First-principles data

URuGa5 in P4/mmm, neutral uranium on the ruthenium site, 28-atom cell, μ_i = μ_i(pure element) | GGA-PBEsol (remark: doubtful) | defect formation energy: 4.35 eV
Hg3SSeTe in Imm2, neutral vacant mercury site (next to 2 Se and 2 Te), 30-atom cell, μ_i = μ_i(pure element) | GGA-PBEsol | defect formation energy: 1.38 eV
Sr2CaI6, neutral Ca vacancy in a sheet, 45-atom cell, from the pure elements | DFT-LDA (remark: doubtful: it includes the strain energy of another functional's geometry) | defect formation energy: 7.08 eV
TaWN in P31m, neutral N vacancy (site 1 of 2), 27-atom cell, from the pure elements | r²SCAN | defect formation energy: 1.63 eV
Zr4AlC3 in P63/mmc, neutral interstitial carbon, 48-atom cell, μ_i = μ_i(pure element) | r²SCAN | defect formation energy: 0.34 eV
In5Al2Sb7 in Imm2, neutral Sb vacancy (site 2 of 4), 28-atom cell, from the pure elements | r²SCAN | defect formation energy: 3.33 eV
SrPtAu11 in P-1, neutral vacant gold site (site 2 of 7), 26-atom cell, μ_i = μ_i(pure element) | vdW-DF-cx (remark: doubtful: it includes the strain energy of another functional's geometry) | defect formation energy: 1.47 eV
In3Ga3N4As2 in P3m1, neutral arsenic on the gallium site (site 2 of 3), 36-atom cell, μ_i = μ_i(pure element) | r²SCAN | defect formation energy: 2.25 eV